{"formula": "the gas-phase dissociative electron attachment e⁻ + SnClI3 → SnI3⁻ + Cl", "xc": "PBE0-D3(BJ)//ωB97X-D3(BJ)", "remark": "not checked against measurements", "thermochemical threshold energy at 0 K [eV]": -0.48}
{"formula": "clean Ru(0001)", "case": "reaction Hf(MeCp)2Me(OMe) → C14H19HfO* + H* (by C-H scission; Hf(MeCp)2Me(OMe) = methoxo(methyl)bis(methylcyclopentadienyl)hafnium) at a full inhibitor layer of 3-hexyne (bound by hexyne → C6H9* + ½ H2; 3.2 per nm²), less one molecule per cell,, surface cell area 1.57 nm², p = 10 Pa", "xc": "transition-state theory on r2SCAN+rVV10", "remark": "not checked against measurements; with estimated vibrations", "Arrhenius activation energy of the reaction from the adsorbed state (250 °C) [eV]": 0.66, "log10 of the prefactor of the reaction from the adsorbed state in s⁻¹ (250 °C)": 10.5, "log10 of the rate constant of the reaction from the adsorbed state in s⁻¹ (250 °C)": 4.1, "log10 of the reverse rate constant in s⁻¹ (250 °C)": 6.7, "log10 of the reaction probability per collision (250 °C)": -9.0}
{"formula": "quartz (silica)", "sg": "P3₂21", "case": "Mg_Si-Sn_Si complex, spin magnetic moments of 0 and 1 μB in charge states 0 and -1, respectively", "xc": "DFT-r2SCAN", "remark": "it has rearranged away from the named sites; a lower electronic state was found; one vibration describes it poorly; such barriers missed their lab check, and real ones can be far lower", "classical capture barrier from the configuration-coordinate curves (electron capture at charge 0) [eV]": 0.22, "Marcus capture barrier (electron capture at charge 0) [eV]": 0.20, "classical capture barrier from the configuration-coordinate curves (hole capture at charge -1) [eV]": 0.00, "Marcus capture barrier (hole capture at charge -1) [eV]": 0.06}
{"formula": "amorphous InGaZnO₄ surface with OH at an areal density of 6.9 nm⁻²", "case": "surface O atom (bonded to H and In, and to Ga of the adsorbate; 0.1 Å above the adsorbate-free surface's top heavy atom) beside reacted GaMe3 (split into C2H6Ga (on O) and CH3 (on Ga)), adsorbed at an areal density of 0.86/nm²", "xc": "HSE06 ΔSCF on r2SCAN+rVV10 geometries", "remark": "its lab check passed, but had no case like this; one small patch, and a learned potential made the glass; the surface is metastable, as it has a lower form; other products may be lower", "core-level O 1s binding energy (from the vacuum level of the adsorbate-free surface, calibrated to one measured line) [eV]": 536.98, "core-level O 1s binding-energy shift (relative to the substrate's own line) [eV]": 2.45}
{"formula": "the gas-phase ligand exchange BF3 + BCl3 → BClF2 + BCl2F", "xc": "CCSD(T)//ωB97X-D3(BJ)", "remark": "not checked against measurements", "reaction enthalpy at 298 K [kJ/mol]": 7.1}
{"formula": "the reaction BHF* → BF* + H* on Ir(111)", "xc": "RPBE//rev-vdW-DF2", "remark": "not checked against measurements", "reaction energy (each species adsorbed separately) [eV]": -1.35}
{"formula": "bulk ZnO (P63mc) in which sulfur occupies 2.78% of the oxygen positions (impurity density 1.2×10²¹ cm⁻³)", "case": "periodic dopants in charge state q = 0, undoped lattice parameters from r2SCAN, w/o SOC", "xc": "HSE06 on r2SCAN geometries", "remark": "not checked against measurements", "band velocity relative to the undoped band's (corrected for the array's band folding, conduction band, at the level that one electron per dopant would reach)": 1, "spectral weight kept by the unfolded band (conduction band, at the level that one electron per dopant would reach) [%]": 97, "share of the band on S (conduction band, at the level that one electron per dopant would reach) [%]": 1.6, "share of the band on the replaced atom before doping (conduction band, at the level that one electron per dopant would reach) [%]": 1.5}
{"formula": "reaction MoCp(CO)2(NO)* → MoCp(CO)2* + NO* on Mo(110) precovered with 1.7 (Cp) per nm²", "case": "supercell area of 1.75 nm²", "xc": "optB88-vdW//rev-vdW-DF2", "remark": "the same calculation in rev-vdW-DF2 missed its lab check on clean surfaces' barriers; an adsorbed state may be short-lived; it may split as it lands; the barrier may be too high, as the path starts above the reactants' lowest state", "activation barrier from the adsorbed reactant [eV]": 0.73}